Calculated properties

compound, case, theory, remark, electron affinity [eV]
GeS, sheet, DFT (r2SCAN), doubtful, 3.92